SbSi7 (space group No. 166), long dopant–dopant distance by r2SCAN meta-GGA => computed maximum bandgap in the neighbourhood of the Fermi energy 0.466 eV, computed electronic gap between occupied and empty levels 0.000 eV
ordered Sn0.125Si0.875C (space group No. 8), C-site N (site 3 of 8), 1 out of 16 by GFN1-xTB (tight binding) => computed maximum bandgap in the neighbourhood of the Fermi energy 1.907 eV, computed electronic gap between occupied and empty levels 0.000 eV
Zr3GeO8 (space group I-42m), neutral Zr vacancy (4-fold site), 24-atom cell by SCAN => computed maximum bandgap in the neighbourhood of the Fermi energy 3.019 eV, computed electronic gap between occupied and empty levels 0.966 eV
Sb2SeTe2, Se-site Br in a sheet, in-plane strain εxx = εyy = +0.75%, 14.3% Br by DFT (PBEsol) => computed maximum bandgap in the neighbourhood of the Fermi energy 0.755 eV, computed electronic gap between occupied and empty levels 0.000 eV
ordered Ga0.5Al0.5N (space group No. 8), neutral antisite Ga on the Al sublattice (site 2 of 3), supercell of 36 atoms by PBE0@PBE => computed maximum bandgap in the neighbourhood of the Fermi energy 4.870 eV, computed electronic gap between occupied and empty levels 4.870 eV
Mg2SiGeO6 (space group Cm), neutral O interstitial, 30-atom cell by HSE06@PBE => computed maximum bandgap in the neighbourhood of the Fermi energy 5.108 eV, computed electronic gap between occupied and empty levels 5.108 eV
ordered Ge0.1Si0.9 (space group No. 8), neutral antisite Ge on the Si sublattice (site 2 of 9), supercell of 30 atoms by HSE06@PBE => computed maximum bandgap in the neighbourhood of the Fermi energy 1.072 eV, computed electronic gap between occupied and empty levels 1.072 eV
rubidium hexafluoroantimonate (RbSbF6) (space group No. 148), neutral vacancy on the F sublattice, supercell of 24 atoms by HSE06@PBE => computed maximum bandgap in the neighbourhood of the Fermi energy 3.462 eV, computed electronic gap between occupied and empty levels 2.010 eV, total spin moment ms of the cell 1 Bohr magnetons, maximum spin magnetic moment on a single atom 0.249 Bohr magnetons